Simulation summary

hybrid DFT (HSE06) gives a neutral Zn vacancy in Mg4Rh5Zn (P4/mmm) (40-atom cell) a density of states N(E) averaged over approximately E_F ± 0.4 eV of 0.422 states/eV per atom.

DFT (LDA) gives cubic ZnCr2Te4 (Fd-3m, no. 227) a density of states N(E) averaged over approximately E_F ± 0.4 eV of 0.303 states/eV per atom, an electron spin polarization in an energy window around E_F of 54.90 % and a maximum atom-resolved spin moment of 3.005 Bohr magnetons.

vdW-DF2 gives tetragonal TaRhAl2 (P4/mmm, no. 123) a density of states N(E) averaged over approximately E_F ± 0.4 eV of 0.344 states/eV per atom.

BLYP gives Cu at the Ga position (Cu_Ga) in trigonal Sc3NiGa2Al3 (P31m, no. 157) (1 out of 6) a density of states N(E) averaged over approximately E_F ± 0.4 eV of 0.392 states/eV per atom.

hybrid DFT (HSE06) predicts that rhombohedral BaAg3Te3 (R-3, no. 148) has a density of states N(E) averaged over approximately E_F ± 0.4 eV of 0.516 states/eV per atom.

hybrid DFT (HSE06) predicts that orthorhombic CaCuSn (Pnma, no. 62) has a density of states N(E) averaged over approximately E_F ± 0.4 eV of 0.346 states/eV per atom.

HSE12 predicts that a neutral Cu vacancy defect (Vac_Cu) in rhombohedral Ba2AgCu (R3m, no. 160) (supercell of 28 atoms) has a density of states N(E) averaged over approximately E_F ± 0.4 eV of 0.628 states/eV per atom.

DFT-PBEsol predicts that W at the Co position (W_Co) in PdCoO2 delafossite (x_W = 14.3%) has a density of states N(E) averaged over approximately E_F ± 0.4 eV of 0.480 states/eV per atom.